Calculated properties

* Ni3AgSb8 (R-3): DFT (r2SCAN) Vzz(Ni) -2.33 ×10²¹ V/m², Ni-site field-gradient asymmetry parameter 0.32, absolute value of eQV_zz/h at the nickel nucleus 9.14 MHz, maximum nickel nuclear quadrupole resonance (NQR) frequency 4.65 MHz, Vzz(Ag) 0.83 ×10²¹ V/m², Ag-site field-gradient asymmetry parameter 0.00
* Y4In3Ga (Pmm2): DFT (r2SCAN) nearest-neighbour bond length d(In–Ga) 2.78 Å, shortest In–In distance 2.87 Å, nearest-neighbour bond length d(Y–Ga) 3.07 Å, nearest-neighbour bond length d(Y–In) 3.17 Å
* Ba5SiO4Cl6 (C2/c): DFT (r2SCAN) electron band mass 0.65 m_0
* KCuIrBr6 (C2): r²SCAN+rVV10 electron band mass 7.40 m_0
* YPtSi (Pnma): DFT (r2SCAN) volume 19 A^3/atom
* LaPt5 (P6/mmm): DFT (r2SCAN) computed band gap 0.0 eV; vs experimental value: band gap 0 eV (CaCu5 type, a metal, no gap)
* ScAgGe (Pnma): DFT (r2SCAN) Vzz(Sc) 1.07 ×10²¹ V/m², Sc-site field-gradient asymmetry parameter 0.75, absolute value of eQV_zz/h at the scandium nucleus 5.69 MHz, maximum scandium nuclear quadrupole resonance (NQR) frequency 1.15 MHz, Vzz(Ag) -2.02 ×10²¹ V/m², Ag-site field-gradient asymmetry parameter 0.61
* Na2AgPaSe4 (P2/m): r²SCAN+rVV10 m*_DOS (electrons) 10 m_0, 300 K effective density of conduction-band states NC 8.1e+20 cm⁻³, energy separation to the next conduction band 0.07 eV, hole effective mass mp* 0.82 m_0, m*_DOS,h 1.9 m_0, valence band effective density of states Nv at 300 K 6.4e+19 cm⁻³
* BaCoRhO6 (P1): r²SCAN+U shifted to the HSE06 gap computed E_onset − Eg 0.08 eV, energy at which direct absorption first reaches 10 per micrometre 1.74 eV, α_dir(589 nm) 37 per μm, ideal solar cell efficiency for a 0.5 μm thick absorber with direct absorption only 29.8 %
* Ba6Pd3Au (P2_1/m): DFT (r2SCAN) ħω_p 1.45 eV, RMS Fermi velocity 2.16 ×10⁵ m/s, ρ0λ product 55.5 ×10⁻¹⁶ Ω m², min. plasma freq. 1.15 eV, maximum plasma frequency 1.69 eV, product of resistivity and electron mean free path along the most favourable axis 44.0 ×10⁻¹⁶ Ω m²
* Ag3In (I4/mmm): DFT (r2SCAN) ρλ along the worst axis 9.39 ×10⁻¹⁶ Ω m²
* Ba3AuIn3 (C2/m): DFT (r2SCAN) volume 36 A^3/atom
* Ba2Ag3Zn4In (P-4m2): DFT (r2SCAN) interband part of Im ε(ω) at a photon energy of 0.5 eV 100, interband part of Im ε(ω) at a photon energy of 0.75 eV 54, interband part of Im ε(ω) at a photon energy of 1 eV 40, interband part of Im ε(ω) at a photon energy of 1.25 eV 32, interband part of Im ε(ω) at a photon energy of 1.5 eV 24, interband part of Im ε(ω) at a photon energy of 2 eV 13
* Ca8Mg2Pd (C2/m): DFT (r2SCAN) elastic tensor component C44 9.2 GPa, elastic tensor component C55 10.0 GPa, elastic tensor component C66 12.1 GPa, elastic tensor component C15 -2.6 GPa, elastic tensor component C25 4.9 GPa, elastic tensor component C35 -3.8 GPa
* Y5Si2Bi2 (Cmce): r²SCAN+rVV10 ρλ along the worst axis 71.7 ×10⁻¹⁶ Ω m²
* Mo6Mn6C (Fd-3m): DFT (r2SCAN) formation energy 0.0 eV/atom